Computed values

HSE06 on r2SCAN geometries predicts that an O atom (bonded to 3 In and 1 Ga; 2.53 Å from the defect) at an O vacancy holding one H (charge -1; as H on metal; the missing O was bonded to 2 Ga and 1 Zn; nearest metals Zn at 1.4 Å, Ga at 1.4 Å, Ga at 2.0 Å, Zn at 3.4 Å and Zn at 3.7 Å) in melt-quenched amorphous InGaZnO4 (quench rate 3 K/ps) (remark: such values missed their lab check; a learned potential made the glass; it may ionize in a larger cell; metals trap two of the electrons, and in HSE06 such forms are almost never as stable as charge +1) has a C_Q(¹⁷O) of -1.63 MHz.